| compound | space group | system | theory | remark | surface energy [J/m2] |
|---|---|---|---|---|---|
| monoclinic Li₅TaO₅ | C2/m | (110) surface plane | r2SCAN+rVV10 | - | 0.9 |
| tetragonal VRh₄Pt₄ | I4/mmm | (211) surface plane | r2SCAN meta-GGA | - | 2.5 |
| monoclinic Sr₂CaTeO₆ | P2₁/c | (111) surface plane | r2SCAN meta-GGA | - | 1.3 |
| orthorhombic Sr₂Ga | Pnma | (001) surface plane | r2SCAN+rVV10 | - | 0.6 |
| K2Zn6O7 | Pnnm | (011) surface | r2SCAN meta-GGA | - | 0.9 |
| antiperovskite Sc₃TlC | - | (210) surface plane | r2SCAN meta-GGA | - | 2.0 |
| Sr2Si5N8 | Cc | (110) surface | r2SCAN+rVV10 | may be polar | 2.3 |
| tetragonal GeS₂ | I4̄2d | (100) surface plane | r2SCAN meta-GGA | - | 0.5 |
| triclinic YWN₂ | P1̄ | (011̄) surface plane | r2SCAN+rVV10 | - | 1.4 |
| Zr3VFe8 | R3m | (01-12) surface | r2SCAN meta-GGA | - | 2.4 |
| Sc2Hf3Ge4 | Pnma | (010) surface | r2SCAN meta-GGA | - | 1.4 |
| orthorhombic BaZn | Pnma | (101) surface plane | r2SCAN meta-GGA | - | 0.4 |
| trigonal BaLa₄Ti₄O₁₅ | P3c1 | (011̄6) surface plane | r2SCAN meta-GGA | - | 1.1 |
| MoAlB MAB phase | Cmcm | (010) surface | r2SCAN meta-GGA | - | 2.0 |
| ordered chalcopyrite ZnSnP₂ | - | (001) surface plane | r2SCAN meta-GGA | may be polar | 1.1 |
| CaTi2SnO6 | Amm2 | (011) surface | r2SCAN meta-GGA | - | 0.9 |